Calculated properties

## orthorhombic Ba2ScGaS5 [Cmc21, orthorhombic]
r2SCAN+rVV10 results
mean Bader effective charge QB of Ba: 1.48 e
mean Bader effective charge QB of Sc: 1.87 e
mean Bader effective charge QB of Ga: 1.28 e
mean Bader effective charge QB of S: -1.22 e

## rhombohedral NiMnF6 [R-3, rhombohedral]
HSE06 results
largest magnitude of the magnetisation integrated over one Mn-centred atomic sphere: 2.58 μ_B
largest magnitude of the magnetisation integrated over one Ni-centred atomic sphere: 1.76 μ_B

## monoclinic K3LiPtO4 [C2/c, monoclinic]
r²SCAN results
magnetization M: 0.00 μB per atom

## monoclinic GdNiB5O10 [P21/c, monoclinic]
r2SCAN+U results
Pugh's ratio B/G: 2.05
longitudinal acoustic velocity: 7.70 km/s
transverse sound velocity: 4.19 km/s
Debye velocity: 4.67 km/s
Debye temperature: 670 K
theoretical minimum κL: 2.1 W m⁻¹ K⁻¹